Simulation summary

Al7 Co3 Ni4 (P4mm, tetragonal), point defect Fe_Al (site 1 of 7), 14.3% Fe substitution; LAK; spin polarisation near the Fermi level -21.14 %; largest spin moment on one atom 3.286 μB
Pd6 Ta1 V1 (P4/mmm, tetragonal), point defect Mo_V, 1 of 4 replaced; HSE (remark: doubtful: the average over energy may be far from the value at the Fermi level itself, and can even change the other way); spin polarisation near the Fermi level 67.65 %
Co3 Cr1 (Pm-3m, cubic), point defect W_Cr, 1 of 8 replaced; GGA-PBEsol; spin polarisation near the Fermi level -27.50 %
IrPt7Ni2 (Cm); SOGGA; spin polarisation near the Fermi level -16.08 %; largest spin moment on one atom 0.710 μB
Cl6 Cs1 Mn1 V1 (P312, trigonal); r²SCAN; spin polarisation near the Fermi level 100 %; largest spin moment on one atom 4.525 μB
orthorhombic LaTiO3 (Pnma), Mn substituting for Ti, 1 in 8; r²SCAN; spin polarisation near the Fermi level -28.24 %; net spin moment of the cell 2.983 μB; largest spin moment on one atom 4.216 μB
Ca1 Fe2 P1 Si1 (I4mm, tetragonal), point defect V_Ca⁰, simulation box of 25 atoms; HSEsol; spin polarisation near the Fermi level 13.61 %; largest spin moment on one atom 2.792 μB
NbCo2 (Fd-3m), Ru substituting for Nb, 1 in 8; HISS; spin polarisation near the Fermi level 23.87 %; largest spin moment on one atom 2.213 μB
F6 Mg1 Mo1 (R-3, rhombohedral), point defect In_Mo, 1 of 4 replaced; GGA-PBEsol; spin polarisation near the Fermi level 99.26 %; net spin moment of the cell 5 μB; largest spin moment on one atom 1.007 μB
CrCo2Ga Heusler alloy; r²SCAN; spin polarisation near the Fermi level 57.10 %; largest spin moment on one atom 1.699 μB
Al1 Co1 Y2 (P4/mmm, tetragonal), (1 1 0) slab, 4.8 Å thick film; GGA-PBEsol (remark: doubtful); spin polarisation near the Fermi level -21.46 %
Co3 Cu1 (R-3m, rhombohedral), (11-20) slab, 4.9 Å thick film; AM05 (remark: doubtful); spin polarisation near the Fermi level -63.12 %